DFT results

ferroelectric orthorhombic HfO$_{2}$, substitutional F on the O site paired with substitutional N on the O site (FO–NO), charge -1, spin 1/2, on the O site with 3 Hf at a mean 2.10 Å and the O site with 4 Hf at a mean 2.18 Å, about C1 symmetry, nucleus: Hf with 7 O at 2.06 to 2.25 Å, 3.15 Å from the atom with the most spin / HSE06 (remark: this charge is never the stable one; the electron may be partly the host's own) / net spin on the atom (in its Voronoi cell) 0.227 electrons / net s spin on the atom (in its PAW sphere) 0.001 electrons / net p spin on the atom (in its PAW sphere) 0.004 electrons / net d spin on the atom (in its PAW sphere) 0.183 electrons
HfZrO$_{4}$ (Pc), substitutional Mg on the Hf site paired with a H interstitial (Mg$_\text{Hf}$–H$_\text{i}$), polar orthorhombic phase, Hf and Zr in alternate (001) planes, charge 0, spin 1/2, about C1 symmetry, nucleus: Hf with 7 O at 2.02 to 2.27 Å, 2.27 Å from the atom with the most spin / DD-PBE0 on HSE06 geometries (remark: this charge is never the stable one) / net spin on the atom (in its Voronoi cell) -0.011 electrons
4H-SiC, substitutional Mo on the Si site (MoSi), 4H polytype, charge +1, spin 1/2, on the quasi-cubic site of Si, about Cs symmetry, nucleus: Si with 4 C at 1.88 to 1.90 Å, 3.18 Å from the atom with the most spin, mean of 6 alike / HSE06 / net spin on the atom (in its Voronoi cell) 0.015 electrons / net s spin on the atom (in its PAW sphere) 0.004 electrons / net p spin on the atom (in its PAW sphere) 0.007 electrons
monoclinic ZrO$_{2}$, substitutional C on the O site paired with substitutional N on the O site (CO–NO), charge 0, spin 1/2, on the O site with 4 Zr at a mean 2.21 Å and the O site with 3 Zr at a mean 2.09 Å, about C1 symmetry, nucleus: Zr with 6 O at 2.07 to 2.31 Å and 1 C at 2.41 Å, 3.69 Å from the atom with the most spin / PBEsol on HSE06 geometries (remark: this charge is never the stable one) / net spin on the atom (in its Voronoi cell) 0.074 electrons